According to rev-vdW-DF2 with HSE06 band edges, a Ba atom occupying a Hf lattice site (BaHf) in ferroelectric orthorhombic hafnia (with the pure elements as reservoirs) (remark: not converged with the cell's size; not checked against measurements) has a formation energy with Fermi level in mid gap of 5.35 eV and a most stable charge with Fermi level in mid gap of -2 e.

According to ωB97M-V//PBE0-D3(BJ), gaseous Co(EtCp)2 (remark: a ground state's spin is unsure) has a ground-state spin multiplicity of 2.

According to r²SCAN ΔSCF, a Ga atom (with a share of the trapped electrons; neighbours O at 1.88, 1.91 and 1.93 Å; nearest metal In at 2.62 Å; 3.0 Å from the defect) at interstitial H (charge -1; as a hydroxyl; nearest metals Ga at 2.6 Å, Ga at 2.7 Å, Zn at 2.8 Å, In at 2.9 Å and In at 3.0 Å) in a-InGaZnO4 (low density, 5.53 g/cc) (remark: not checked against measurements; a learned potential made the glass; metals trap two of the electrons, and in HSE06 such forms are almost never as stable as charge +1; includes a lasting rearrangement of the glass; without the cell's charged background, about 0.2 eV higher per unit of positive charge) has a core-level Ga 2p binding-energy shift (relative to its element's mean in the defect-free film) of -0.30 eV.

At the RPBE level, Sc solute at the Cu Σ5(310)[001] STGB (fcc) (1.24 solute atoms per nm²) (remark: the same calculation in r2SCAN missed its lab check) shows a segregation energy from its most stable site in bulk Cu (negative if bound) (most stable site) of -1.22 eV.

At the scalar-relativistic PBE0 level, the isolated neutral Cu–Ge diatomic system (lowest electronic state found, classical scattering by the repulsive part of the potential, by centre-of-mass energy) (remark: not checked against measurements) shows a momentum-transfer cross section (at 100 eV) of 3.57 Å², a momentum-transfer cross section (at 300 eV) of 2.30 Å², a momentum-transfer cross section (at 1000 eV) of 1.25 Å² and a momentum-transfer cross section (at 3000 eV) of 0.630 Å².

According to transition-state theory on HSE06-D3(BJ)//r²SCAN+rVV10, the reaction [C6H5N]H* + AlMe3 → [C6H5N]AlMe2* + CH4 (AlMe3 = trimethylaluminium) at a full inhibitor layer of aniline (bound by aniline + OH* → C6H6N* + H2O; 4.5 per nm²), less one molecule per cell, on a-Al2O3 with an OH site density of 7.2 sites/nm² (1.11 nm² cell, gas at 10 Pa) (remark: not checked against measurements; one patch of a glass that a learned potential made; the slab has a lower form; with estimated vibrations) has a Arrhenius activation energy of the reaction from the adsorbed state (250 °C) of 0.91 eV, a log10 of the rate constant of the reaction from the adsorbed state in s⁻¹ (250 °C) of 0.5, a log10 of the reverse rate constant in s⁻¹ (250 °C) of 0.4 and a log10 of the reaction probability per collision (250 °C) of -7.0.

At the r²SCAN ΔSCF level, an O atom (of a hydroxyl; neighbours Ga at 1.90 Å (which has 4 O), Ga at 1.91 Å (5 O); H at 1.014 Å; 1.01 Å from the defect) at an O vacancy holding two H (charge +2; as one H on metal and a hydroxyl; the missing O was bonded to 4 Ga; nearest metals Ga at 1.8 Å, Ga at 2.1 Å, Ga at 2.2 Å, Ga at 2.4 Å and Ga at 3.3 Å) in amorphous Ga2O3 (remark: a learned potential made the glass; without the cell's charged background, about 0.2 eV higher per unit of positive charge) shows a core-level O 1s binding-energy shift (relative to its element's mean in the defect-free film) of 1.60 eV.

At the B2GP-PLYP-D3(BJ)//ωB97X-D3(BJ) level, H⁺ fragment ion production via e⁻ + SiHFBrI → SiFBrI + H⁺ + 2e⁻ in the gas phase (remark: not checked against measurements) shows a thermochemical threshold energy at 0 K of 17.28 eV.

According to r²SCAN+rVV10, the reaction O-[C3H9Si]* + Ru(acac)3 → O-Ru(acac)2* + [C3H9Si]acac (Ru(acac)3 = tris(acetylacetonato)ruthenium) at a full inhibitor layer of (dimethylamino)trimethylsilane (bound by SiMe3(NMe2) + H* → SiC3H9* + C2H7N; 2.8 per nm²) on a-SiO2 with an OH site density of 4.1 sites/nm² (1.45 nm² cell) (remark: not checked against measurements; crowded by its periodic images; from a constrained structure, not a true saddle; one patch of a glass that a learned potential made; the slab has a lower form) has an activation barrier (from the adsorbed state) of 4.08 eV.

At the RPBE//rev-vdW-DF2 level, IrF2 adsorbed on N-precovered Ir(211) with 3.7 N atoms per nm² (1.09 nm² cell) (remark: the same calculation in rev-vdW-DF2 missed its lab check on clean surfaces; an adsorbed state may be short-lived) shows a formation energy (against Ir(s), HF(g) and H2(g)) of 0.96 eV and a change in adsorption energy from the clean surface (positive if weaker) of 0.33 eV.

At the r²SCAN+rVV10 level, rs-Al0.67Sc0.33N with 4.17 cation% Ca and 4.17 cation% Si (stress-free, one quasi-random Al28Sc16Si2Ca2N48 cell) shows a volume per cation site of 19.14 Å³.

According to DFT (PBEsol), a 4-atom Rh cluster on monolayer MoS2 (unreacted with the surface) (remark: the same calculation in r2SCAN+rVV10 missed its lab check) has an energy of the heaped or upright form less the flat-lying form of 0.05 eV.

According to DD-RSH-CAM, a Ti interstitial (Ti_i) in ordered Hf0.5Zr0.5O2 (Cmmm, #65) (remark: a lower state may be missing; a further charge may be stable; this method missed its lab check) has a highest stable charge of 4 e.

According to r²SCAN-D4//ωB97X-D3(BJ), the gas-phase dissociative ionization e⁻ + TaCl4(OAc) → TaCl3(OAc) + Cl⁺ + 2 e⁻ (remark: not checked against measurements) has a thermochemical threshold energy at 0 K of 17.07 eV.

At the B2GP-PLYP-D3(BJ)//ωB97X-D3(BJ) level, dissociative electron attachment to gas-phase CrO2I2 yielding CrO2I⁻ + I (remark: not checked against measurements; the double hybrid and the other functionals disagree) shows a thermochemical threshold energy at 0 K of 0.25 eV.

At the r²SCAN+SOC level, half-Heusler MgPtSb (F-43m) (remark: not checked against measurements) shows a product ρλ of resistivity and mean free path (constant mean free path) of 12.5 ×10⁻¹⁶ Ω m².

According to CCSD(T)//ωB97X-D3(BJ), the gas-phase dissociative electron attachment e⁻ + PdMe → Pd⁻ + CH3 (remark: not checked against measurements) has a thermochemical threshold energy at 0 K of 1.36 eV.

At the G₀W₀@r²SCAN + r²SCAN relaxation energies level, a Zn atom occupying a Cu lattice site (ZnCu) in cuprite (copper(I) oxide) (remark: spin-orbit coupling matters here, and is left out; not converged with the cell's size; not checked against measurements) shows a transition level above valence band (+1/0) of 1.07 eV.

At the r²SCAN+rVV10 level, Al-doped monoclinic ZrO2 (P21/c) with Al on 6.25% of cation sites and charge-compensating vacancies on 1.56% of O sites (clamped to the polar phase's (001) plane at -3% biaxial strain, in its own lowest orientation, one quasi-random Zr30Al2O63 cell) shows a volume per cation site of 33.50 Å³ and a mean in-plane stress (positive if tensile) of -12.2 GPa.

According to DD-PBE0, interstitial H in amorphous In-Ga oxide (In:Ga = 1:2) (180-atom sample no. 7, Fermi level at the conduction band minimum, against ½H2) (remark: a learned potential made the glass; not checked against measurements) has a formation energy at the most stable site (charge +1) of -0.44 eV, a formation energy at the most stable site (charge -1, counting only the hydride at -1) of 0.12 eV and a formation energy at the most stable site (charge -1, as a hydroxyl beside two trapped electrons) of -0.24 eV.

According to HSE06-D3(BJ)//r²SCAN+rVV10, the etch step (*Si)2(*SiCl)Si• + IF5(g) → (*Si)2(*SiCl)SiF + IF4(g) (the dangling bond taking F from IF5) on Cl-terminated Si(100)-(2×1), one Cl per dimer atom (1.18 nm² cell) (remark: not checked against measurements; its electronic state is in doubt) has a reaction energy (from the separated reactants to the adsorbed products, before desorption) of -2.07 eV and a desorption energy of the gaseous product of 0.35 eV.

According to harmonic transition-state theory on rev-vdW-DF2, the reaction Me-amd* → CH3NC(CH3)NCH2* + H* on Ni-terminated δ-Ni2Si(100) (axes b < a < c) (Me-amd: N,N'-dimethylacetamidinate) (remark: this method missed its lab check on barriers) has a log10 of the forward rate constant in s⁻¹ (200 °C) of 5.5, a log10 of the forward rate constant in s⁻¹ (300 °C) of 6.8, a log10 of the forward rate constant in s⁻¹ (400 °C) of 7.8 and a log10 of the backward rate constant in s⁻¹ (300 °C, per site at unit coverages) of 7.1.

According to r²SCAN on r²SCAN+rVV10 geometries, a surface W atom (bonded to 10 W, and to Cl of the adsorbate; level with the adsorbate-free surface's top heavy atom; one of 2 alike) beside reacted ClF3 (split into Cl (on W) and 3 × F (on W)) on bare (110)-oriented tungsten surface (coverage 0.88 per nm²) (remark: other products may be lower) has a Bader charge of W (ground state) of 0.14 e, a Bader charge of W (with the core hole, counting its charge) of -0.43 e and a range of the initial-state W 4f7/2 shifts over the like atoms (highest less lowest) of 0.11 eV.

According to r²SCAN-D4//ωB97X-D3(BJ), the gas-phase dissociative ionization e⁻ + Si(NMe2)(OEt) → Si(NMe2)⁺ + OEt + 2 e⁻ (remark: not checked against measurements; a structure keeps a stray imaginary mode) has a thermochemical threshold energy at 0 K of 10.86 eV.